hexagonal Ga3IrMg2 (space group P63/mmc, no. 194) was studied in r2SCAN meta-GGA, where its V_zz(Ir) equals -11.4 ×10²¹ V/m² and its EFG asymmetry parameter η at the Ir site equals 0.00.

monoclinic Cu3O4Ti (space group C2/m, no. 12) was studied in r2SCAN+U, where its E_form equals -1.62 eV/atom.